DFT results

* ordered Hf0.5Zr0.5O2 (Pc, monoclinic), defect pair of Hf-site Si and Hf-site Si (Si_Hf–Si_Hf), polar orthorhombic phase, Hf and Zr in alternate (001) planes, charge -1, spin 1/2, about C1 symmetry, nucleus: O with 2 Zr at 2.09 to 2.31 Å and 2 Hf at 2.18 to 2.27 Å, 3.91 Å from the atom with the most spin: r²SCAN on HSE06 geometries (remark: this charge is never the stable one) ¹⁷O NQCC -1.19 MHz, net unpaired spin inside the atomic Voronoi polyhedron 0.021 electrons
* monoclinic ZrO2 (P21/c), Ge on Zr's site next to a vacancy of O, charge +1, spin 1/2, on the O site with 3 Zr at a mean 2.09 Å, about C1 symmetry, nucleus: O with 1 Ge at 1.87 Å and 3 Zr at 2.19 to 2.34 Å, 1.87 Å from the atom with the most spin: r²SCAN on HSE06 geometries (remark: this charge is never the stable one) ¹⁷O NQCC -4.02 MHz, net unpaired spin inside the atomic Voronoi polyhedron 0.022 electrons
* magnesium oxide (Fm-3m, cubic), defect pair of Mg-site Li and a Mg vacancy (Li_Mg–V_Mg), charge -1, spin 1, about C2v symmetry, nucleus: O with 5 Mg at 1.99 to 2.06 Å, 3.04 Å from the atom with the most spin, mean of 2 alike: r²SCAN on HSE06 geometries ¹⁷O NQCC 1.06 MHz, net unpaired spin inside the atomic Voronoi polyhedron 0.033 electrons
* cubic yttria (Ia-3, cubic), oxygen–yttrium divacancy (V_O–V_Y), charge -2, spin 1/2, on the Y site with 6 O at a mean 2.28 Å, about C1 symmetry, nucleus: O with 4 Y at 2.23 to 2.38 Å, 2.25 Å from the atom with the most spin: PBEsol on HSE06 geometries (remark: the sign means little, as η is near 1) ¹⁷O NQCC -0.79 MHz